Calculated properties

## gaseous NH, name: imidogen
binary-encounter-Bethe (BEB) theory on G0W0 levels//ωB97X-D3(BJ) results
remark: not checked against measurements
electron-impact ionization rate coefficient (Maxwellian electrons, kT = 2 eV): 1.6e-17 m³/s
electron-impact ionization rate coefficient (Maxwellian electrons, kT = 3 eV): 2.1e-16 m³/s
electron-impact ionization rate coefficient (Maxwellian electrons, kT = 5 eV): 1.9e-15 m³/s
electron-impact ionization rate coefficient (Maxwellian electrons, kT = 10 eV): 1.2e-14 m³/s

## fluorinated β-Ga2O3(010) with 11.6 F/nm², reaction Ga(CF3COO)2* + F* → Ga vacancy + GaF(CF3COO)2(g) at a top Ga atom (originally bonded to 3 F and 2 O), 1.37 nm² supercell
ωB97M-V//r²SCAN+rVV10 results
remark: not checked against measurements; the surface is metastable, as it has a lower form
desorption energy of the etch product: 5.98 eV

## tungsten (Im-3m, no. 229), ordered substitutional alloy with Te occupying 1/16 of the W sites, W15Te cell in Pm-3m, no net charge, uniaxial-stress tension in [100], other stress components zero
RPBE results
true tensile stress (at 1% tensile strain): 2.80 GPa
true tensile stress (at 2.5% tensile strain): 6.58 GPa
true tensile stress (at 5% tensile strain): 11.9 GPa
true tensile stress (at 7.5% tensile strain): 16.2 GPa
true tensile stress (at 10% tensile strain): 19.2 GPa
true tensile stress (at 12.5% tensile strain): 20.5 GPa

## first transition state in the aqueous cleavage of the Si-O bond of Si(NH2)(OH)2-OSiH3 (a cluster model of silicon oxynitride) by H3PO4 with H3O⁺, 3 further explicit waters, etchant at 1 mol/L, its parts already together, associative path; at this point: Si-O forms
ωB97M-V/SMD//B3LYP-D4 results
Si-O Wiberg bond order (bond to the leaving group): 0.72
intrinsic atomic orbital charge on the central Si: 1.93 e
intrinsic atomic orbital charge on the leaving O: -1.00 e
Si-O Wiberg bond order (forming bond): 0.04

## gaseous SnMe3(NC4H8), name: trimethyl(pyrrolidino)tin
G0W0@ωB97X-D3(BJ)//ωB97X-D3(BJ) results
binding energy of occupied level 1 (counted from the highest, with levels of like energy grouped): 7.9 eV

## reaction Zr(cyclo[CCHCHCHCH])CpCl2* → ZrCpCl2* + cyclo[CCHCHCHCH]* on Al-terminated D023-ZrAl3(110)
harmonic transition-state theory on optB88-vdW//rev-vdW-DF2 results
remark: the same calculation in rev-vdW-DF2 missed its lab check on barriers
log10 of the forward rate constant in s⁻¹ (200 °C): 8.8
log10 of the forward rate constant in s⁻¹ (300 °C): 9.5
log10 of the forward rate constant in s⁻¹ (400 °C): 10.0
log10 of the backward rate constant in s⁻¹ (300 °C, per site at unit coverages): 8.7

## a-InZnO (In:Zn = 2:1), O atom (bonded to 4 In; 3.48 Å from the defect) at an O vacancy holding one H (charge +1; as H on metal; the missing O was bonded to 2 In and 2 Zn; nearest metals Zn at 1.8 Å, Zn at 2.0 Å, In at 2.1 Å, In at 3.0 Å and In at 3.7 Å)
HSE06 on r²SCAN geometries results
remark: such values missed their lab check; a learned potential made the glass; includes a lasting rearrangement of the glass
quadrupole coupling C_Q of ¹⁷O: 1.77 MHz

## gas-phase proton-transfer reaction W(CH3)5F + HF → W(CH3)4F2 + CH4
ωB97X-D3(BJ) results
W-C distance (reacting bond in the first reactant): 2.13 Å
W-C Mayer bond order (reacting bond in the first reactant): 1.07
Hirshfeld charge on the W in the first reactant: 0.69 e
H-F distance (reacting bond in the second reactant): 0.93 Å
H-F Mayer bond order (reacting bond in the second reactant): 0.97

## adsorbate-free Ti (0001) facet, Si atom (in C6H12NSi2; bonded to N and 3 C; one of 2 alike) of reacted SiMe3(NHSiMe3) (split into C6H12NSi2 (on Ti) and 7 × H (on Ti)), areal coverage of 0.84 per square nanometer
PBEsol ΔSCF on r²SCAN+rVV10 geometries results
remark: its lab check passed, but had no case like this; other products may be lower
core-level Si 2p3/2 binding energy (from the Fermi level, calibrated to one measured line): 100.60 eV

## amorphous Ga-Zn oxide (Ga:Zn = 1:1), O atom (neighbours Ga at 1.87 Å (which has 4 O), Ga at 1.88 Å (4 O), Zn at 1.99 Å (4 O)), defect-free, quenched sample 6, 1 eV broadening, energy scale calibrated to ZnO's measured peak
r²SCAN with a full core hole results
remark: not checked against measurements; a learned potential made the glass
peak cross-section of the O K-edge absorption (1st of 2 peaks): 1.12 Mb
peak cross-section of the O K-edge absorption (2nd of 2 peaks): 1.01 Mb

## amorphous HfO2 with 6.7 OH per nm², then modified (OH replaced by Br: 6.7 per nm²), recoil ejection of HfBr2 from the surface, kick along the outward normal to the group HfBr2 as a whole, which has 2 Hf-O and 1 Hf-Br bonds to the surface and whose Hf lies 2.07 Å below the highest atom, 1.19 nm² cell at 0 K, one trajectory after a recoil of 11.31 eV, the departing fragment being the kicked atoms with any ligands that hung on them, less any that have broken away
r²SCAN molecular dynamics results
remark: may be off, as the trajectory didn't conserve energy well; a learned potential made the glass
kinetic energy of the departing fragment along the normal (at 191.23 fs): 3.80 eV
kinetic energy of the departing fragment along the normal (at 227.13 fs): 3.56 eV
kinetic energy of the departing fragment along the normal (at 262.97 fs): 2.84 eV
kinetic energy of the departing fragment along the normal (at 307.73 fs): 1.69 eV
kinetic energy of the departing fragment along the normal (at 363.93 fs): 1.05 eV

## Aurivillius-phase SBT (Cmc2_1, no. 36), carbon on the strontium site (C(Sr)), chemical potentials referenced to the elemental phases
rev-vdW-DF2 with HSE06 band edges results
remark: not checked against measurements
formation energy with Fermi level in mid gap: 6.07 eV
most stable charge with Fermi level in mid gap: 2 e

## vitreous Ta3N5, one Ar atom, at one cell's bottleneck, in a ring of 5 Ta and 5 N atoms, centred 0.77 Å from the nearest atom of the undisturbed glass, closest contact Ar to N 2.65 Å, at the transition state
r²SCAN+rVV10 results
remark: a learned potential made the glass; bonds of the glass change; a lower path may be missing
harmonic wavenumber of the guest with the glass held still (highest mode): 270 cm-1
harmonic wavenumber of the guest with the glass held still (2nd highest mode): 250 cm-1

## Al_Si at the coherent C54-TiSi2(001)/O-terminated SiO2(0001) (α-quartz) interface, one solute atom per 0.59 nm², matched at 1:1 surface cells, rotated by 0.1°, SiO2 strained by -2.9% and -3.4%, with a the shortest axis and c the longest
PBEsol results
remark: the same calculation in r2SCAN missed its lab check; an idealized interface, with no sites tried inside the SiO2; the conductor would break within itself first; the fracture surfaces are metastable; the bare oxygen-rich face may have a lower form
Rice-Wang change in the work of separation per solute atom (negative if embrittling) (solute on the TiSi2 fracture surface): 1.17 eV

## 3-atom Re cluster on the bare, p(2×2)-reconstructed Ge(100) surface with buckled dimers, lowest-energy motif found, surface reactions not excluded
r²SCAN+rVV10 results
remark: this method missed its lab check; an atom lies within the surface; may include a change of the surface itself; the lowest form lies wholly beneath the top layer; it reacts with the surface, and a lower structure may well be missing
binding energy per atom against isolated adatoms (positive if bound): 0.36 eV

## isolated W adatom on a pseudomorphic Ru monolayer on Pt(111)
transition-state theory on RPBE results
remark: not checked against measurements; the adatom is metastable, as it's lower once it enters or rearranges the surface; the added element's arrangement is assumed; the prefactor is assumed, and may be tenfold off
rate per path of hopping in the easiest direction (25 °C): 300000 s⁻¹
rate per path of hopping in the easiest direction (100 °C): 1.1e+07 s⁻¹
rate per path of hopping in the easiest direction (250 °C): 7.3e+08 s⁻¹
rate per path of hopping in the easiest direction (400 °C): 8e+09 s⁻¹